Simulation summary

With B2GP-PLYP-D3(BJ)//ωB97X-D3(BJ), we obtain for gaseous Ru(Me-amd) (name: (N,N'-dimethylacetamidinato)ruthenium) (remark: not checked against measurements; a ground state's spin is unsure) an adiabatic ionisation potential (AIP) of 5.71 eV, a vertical EA of 0.43 eV and an adiabatic electron affinity of 0.54 eV.
With ωB97M-V//ωB97X-D3(BJ), we obtain for gaseous MoCl3I (name: trichloroiodomolybdenum) (remark: not checked against measurements) an adiabatic ionisation potential (AIP) of 8.70 eV and an adiabatic electron affinity of 3.03 eV.
With PBE0-D3(BJ)//ωB97X-D3(BJ), we obtain for gaseous RuCp2 (name: bis(cyclopentadienyl)ruthenium) (remark: not checked against measurements) an adiabatic ionisation potential (AIP) of 7.13 eV.
With PBE0-D3(BJ)//ωB97X-D3(BJ), we obtain for gaseous GaCl2(OiPr) (name: dichloro(isopropoxo)gallium) (remark: not checked against measurements; the ion is at best metastable) an adiabatic ionisation potential (AIP) of 9.48 eV.
Calculations on gaseous Ga(GeH3)Cl (name: chloro(germyl)gallium) with ωB97M-V//ωB97X-D3(BJ) (remark: not checked against measurements) yield an adiabatic ionization energy (rearranged cation) of 6.22 eV.
Calculations on gaseous ZnCl2(AsH3) (name: (arsine)dichlorozinc) with B2GP-PLYP-D3(BJ)//ωB97X-D3(BJ) (remark: not checked against measurements; DFT may falsely share the charge between the ion's pieces) yield an adiabatic IE to a weakly bound cationic complex of fragments of 9.43 eV.
With B2GP-PLYP-D3(BJ)//ωB97X-D3(BJ), we obtain for gaseous PdF3 (name: palladium trifluoride) (remark: not checked against measurements; a ground state's spin is unsure) an adiabatic ionisation potential (AIP) of 12.35 eV.
With B2GP-PLYP-D3(BJ)//ωB97X-D3(BJ), we obtain for gaseous V(O)Me (name: methyloxovanadium) (remark: not checked against measurements) an adiabatic ionisation potential (AIP) of 7.49 eV, a vertical EA of 1.01 eV, an adiabatic electron affinity of 1.13 eV and a VDE (anion) of 1.19 eV.
Calculations on gaseous RuH (name: ruthenium monohydride) with ωB97M-V//ωB97X-D3(BJ) (remark: not checked against measurements; a ground state's spin is unsure) yield an adiabatic ionisation potential (AIP) of 8.23 eV.
Calculations on gaseous AlMe(iBu) (name: isobutyl(methyl)aluminium) with CCSD(T)//ωB97X-D3(BJ) yield an adiabatic ionisation potential (AIP) of 5.84 eV.
Calculations on gaseous Mn(CO)2 (name: dicarbonylmanganese) with B2GP-PLYP-D3(BJ)//ωB97X-D3(BJ) (remark: this method's mean absolute error is over its lab check's limit; spin-contaminated) yield an adiabatic ionisation potential (AIP) of 6.50 eV.
With PBE0-D3(BJ)//ωB97X-D3(BJ), we obtain for gaseous TiI2 (name: titanium diiodide) (remark: not checked against measurements) an adiabatic ionisation potential (AIP) of 7.82 eV.